DFT results

As2AuCsK4 (space group P63/mmc); r2SCAN+rVV10; per-atom electron population of the occupied Cs(5p) states: 6.0; centre of gravity of the occupied Cs 5p states with respect to the top of the valence band: -9.85 eV; per-atom electron population of the occupied K(3p) states: 6.0; centre of gravity of the occupied K 3p states with respect to the top of the valence band: -14.91 eV; per-atom electron population of the occupied Au(5d) states: 9.7; centre of gravity of the occupied Au 5d states with respect to the top of the valence band: -3.88 eV
La3PdPt2Sn3 (space group P-62m); r2SCAN meta-GGA; ω_p: 2.37 eV; rms electron group velocity at E_F: 3.85 ×10⁵ m/s; product of electrical resistivity ρ and carrier mean free path λ: 36.1 ×10⁻¹⁶ Ω m²; minimum plasma frequency: 1.99 eV; maximum plasma energy ħω_p: 2.97 eV; resistivity–mean free path product along the best axis: 22.8 ×10⁻¹⁶ Ω m²
Cu4IrZn5 (space group P4/mmm); r2SCAN meta-GGA; density of states at the Fermi energy including spin-orbit interaction: 0.25 per eV per atom; atomisation energy per atom including spin-orbit effects: 3.07 eV atom⁻¹
Na3GdBr6 (space group P21/c); HSE06 hybrid DFT; computed lowest direct bandgap: 5.28 eV